Simulation summary

When InGaSSe2 (#9) is calculated with vdW-DF3-opt1, the volume is 25.4 Å³/atom.
We ran r2SCAN on AgTlTe (Pnma) (+0.8% biaxial strain in the (001) plane) and found that its lowest q = 0 optical phonon frequency ν_opt (minus sign if imaginary) is 20.28 cm⁻¹.